First-principles data

- NH2 on NH-precovered Rh(211) (9.4 NH/nm²), supercell area of 1.07 nm²: rev-vdW-DF2 minimum bond length from adsorbed-species nitrogen to surface rhodium 2.03 angstrom, d_max(N-H) within the adsorbate 1.03 angstrom